DFT results

With r2SCAN meta-GGA, we obtain for neutral interstitial Na in glaserite-type Rb₃NaRu₂O₈ (28-atom cell, from the pure elements) a formation energy E_f of -1.1 eV.
Calculations on neutral Co on the B site (9-fold site) in Co₄B₃ (space group C2/c) (42-atom cell, B-rich) with r²SCAN+rVV10 (remark: doubtful: it includes the strain energy of another functional's geometry) yield a formation energy E_f of 3.4 eV.
Calculations on neutral N on the P site (4-fold site) in In₂BNP₂ (space group P3m1) (24-atom cell, from the pure elements) with SevenNet-0 (machine-learned potential) yield a formation energy E_f of 0.1 eV.
With r2SCAN meta-GGA, we obtain for a neutral Ti vacancy in Ti₂Al₂Hf₂C₅ (space group R3̄m) (33-atom cell, from the pure elements) a formation energy E_f of 5.0 eV.
Calculations on a neutral interstitial O atom in V₄Cr₃Ru (space group Pmmm) (32-atom cell, from the pure elements) with rMS-RPBEl (remark: doubtful: it includes the strain energy of another functional's geometry) yield a formation energy E_f of -1.8 eV.
Calculations on neutral interstitial Ga in La₃CoGa₃Ge₂ (space group P31m) (27-atom cell, from the pure elements) with HSE06 hybrid DFT (remark: doubtful: it includes the strain energy of another functional's geometry) yield a formation energy E_f of 0.8 eV.
With r2SCAN meta-GGA, we obtain for a neutral Ba vacancy (15-fold site) in Ba3Ga2 (space group P4/mbm) (40-atom cell, Ba-rich) a formation energy E_f of 1.7 eV.
Calculations on a neutral F vacancy in Li2TiF6 (space group P-31m) (27-atom cell, from the pure elements) with DFT (PBEsol) yield a formation energy E_f of 5.1 eV.
With r2SCAN meta-GGA, we obtain for a neutral S vacancy (site 1 of 2) in CsScS₂ (space group R3m) (28-atom cell, from the pure elements) a formation energy E_f of 4.8 eV.
With PET-OMat-S (machine-learned potential), we obtain for a neutral Fe vacancy (next to 3 Fe, 8 Ni and 1 Pd) in Fe₄PdNi₅ (space group Pmmm) (40-atom cell, from the pure elements) a formation energy E_f of 1.7 eV.
Calculations on a neutral Pt-on-Pd antisite (5-fold site) in Ca2PtPd3Si4 (space group P-4m2) (40-atom cell, from the pure elements) with r2SCAN meta-GGA yield a formation energy E_f of -0.8 eV.
Calculations on a neutral Cd vacancy (next to 4 Se) in Cd₂SSe (space group Pmm2) (24-atom cell, from the pure elements) with DFT (PBEsol) yield a formation energy E_f of 3.3 eV.
With r2SCAN meta-GGA, we obtain for a neutral Al vacancy (site 2 of 2) in LaFeAl₂O₆ (space group R3) (40-atom cell, from the pure elements) (remark: not the ground state; doubtful) a formation energy E_f of 10.2 eV.
Calculations on a neutral Fe vacancy in TiMnFe₄ (space group F4̄3m) (24-atom cell, from the pure elements) with optB88-vdW (remark: doubtful: it includes the strain energy of another functional's geometry) yield a formation energy E_f of 1.8 eV.
Calculations on neutral Mn on the Pt site (site 1 of 4) in La₂MnPt₉ (space group P4/mmm) (24-atom cell, from the pure elements) with WC (remark: doubtful: it includes the strain energy of another functional's geometry) yield a formation energy E_f of -0.4 eV.
Calculations on neutral interstitial In in Sr₉In₃O₂ (space group P3̄m1) (28-atom cell, from the pure elements) with r2SCAN meta-GGA yield a formation energy E_f of 2.3 eV.
Calculations on neutral Pd on the Ga site in RuPdGa₂ (space group Fm3̄m) (32-atom cell, from the pure elements) with MS0 (remark: doubtful: it includes the strain energy of another functional's geometry) yield a formation energy E_f of 0.6 eV.
Calculations on neutral interstitial Sr in SrCaAg₂ (space group Pmma) (32-atom cell, from the pure elements) with r2SCAN meta-GGA yield a formation energy E_f of 2.4 eV.
With HSE06 hybrid DFT, we obtain for a neutral P vacancy in InGa₃P₂Sb₂ (space group P4̄m2) (32-atom cell, from the pure elements) (remark: doubtful: it includes the strain energy of another functional's geometry) a formation energy E_f of 3.1 eV.
With TM, we obtain for a neutral C vacancy (next to 6 Hf) in Hf3ZrC2N2 (space group R3m) (32-atom cell, from the pure elements) (remark: doubtful: it includes the strain energy of another functional's geometry) a formation energy E_f of 2.3 eV.
With r²SCAN+D3(BJ)+SOC, we obtain for a neutral S vacancy (site 5 of 5) in Cd₅ZnS₅Te (space group Cm) (36-atom cell, from the pure elements) (remark: doubtful: it includes the strain energy of another functional's geometry) a formation energy E_f of 3.3 eV.
Calculations on a neutral Lu vacancy in LuSi2NbO8 (space group I-4) (60-atom cell, from the pure elements) with MACE-MPA-0+D3(BJ) (machine-learned potential) yield a formation energy E_f of 14.2 eV.
Calculations on neutral interstitial vanadium in NaSrVF₆ (space group P312) (27-atom cell, from the pure elements) with r2SCAN meta-GGA yield a formation energy E_f of 0.9 eV.
Calculations on neutral Ti on the W site in WTiC₂ (space group Pmm2) (32-atom cell, from the pure elements) with DFT (PBEsol) yield a formation energy E_f of -0.2 eV.